[r2SCAN meta-GGA] a-InGaZnO (In:Ga:Zn = 1:3:6), Ga atom (bonded to 4 O; 1.83 Å from the defect) at an O vacancy (charge +2; the missing O was bonded to 2 Ga and 1 Zn; nearest metals Ga at 1.8 Å, Zn at 1.9 Å, Ga at 2.7 Å, In at 3.1 Å and Zn at 3.1 Å) (remark: such values missed their lab check; a learned potential made the glass; the sign means little, as η is near 1): ⁷¹Ga quadrupole coupling C_Q (eQV_zz/h) = -23.2 MHz, asymmetry parameter η of the electric field gradient tensor = 0.90
[PBEsol on HSE06 geometries] m-ZrO2, complex formed by a hydrogen interstitial and substitutional yttrium on the zirconium site (H_i–Y_Zr), charge +1, spin 1/2, about C1 symmetry, nucleus: O with 3 Zr at 2.14 to 2.17 Å and 1 O at 2.31 Å, 2.31 Å from the atom with the most spin (remark: a lower, rearranged state exists): Fermi contact hyperfine coupling a_iso of ¹⁷O = -34.9 MHz, A_dip(¹⁷O) (A∥ = A_iso + 2A_dip) = -57.5 MHz, ¹⁷O C_Q = -5.85 MHz, local spin population from Voronoi analysis = 0.377 electrons
[r²SCAN ΔSCF on HSE06 geometries] model 4 of a 4H-SiC slab with SiO2-covered polar surfaces, C atom (bonded to 1 H at 1.07 Å and 3 Si at 1.82 to 1.85 Å; bonded to the added H; 1.5 Å into the 4H-SiC from the interface at the Si face (0001) of 4H-SiC) at a regular C-C bond with added 2 H (charge 0; 0.6 Å into the 4H-SiC from the interface at the Si face (0001) of 4H-SiC) in a stack (remark: atoms' shifts narrowly missed their lab check; one small model of the interface; the named bond stays whole, and another breaks): C 1s CLS vs. the mean BE inside defect-free 4H-SiC = -0.33 eV
[ωB97X-D3(BJ)] gaseous SeMe(OtBu)⁻, doublet, anion of: (tert-butoxo)(methyl)selenium: zero-point vibrational energy (ZPVE) = 4.375 eV